Calculated properties

Al2CS (P-4m2) by r2SCAN -> formation energy -0.7 eV per atom
tetragonal CsMnAs(001) (P4/nmm, #129) by r2SCAN+rVV10 -> work function 1.6 eV
tetragonal copper(I) oxide (P4₂/mnm, #136) by r2SCAN -> magnetic moment 0.0 μB per atom
rhombohedral Li₇Mg₆ (R-3m, #166) by r2SCAN -> shear modulus 15 GPa, Young's modulus 38 GPa
orthorhombic ScNiB₂(001) (Pnma, #62) by the study of adsorption in HSE06+D4 (starting from r2SCAN's structures) -> adsorption energy of H by HSE06+D4 -0.67 eV, adsorption energy of CO by HSE06+D4 -2.48 eV, adsorption energy of H less that of CO by HSE06+D4 1.81 eV
tetragonal Zn₄Se₃S(102) (I-42m, #121) by r2SCAN -> surface energy 0.5 J/m²
orthorhombic Ag₃InSb₂ (Cmcm, #63) by r2SCAN+rVV10 -> density 8.18 g/cm³, energy above competing phases 135 meV/atom, cohesive energy 2.89 eV/atom, states at Fermi level 0.32 per eV per atom
Zn5TeS4 (R3m) by r2SCAN+rVV10 -> binding energy of a hydrogen-like donor 31.3 meV, orbital radius of a hydrogen-like donor 25.1 Å, static permittivity that screens a point charge 9.2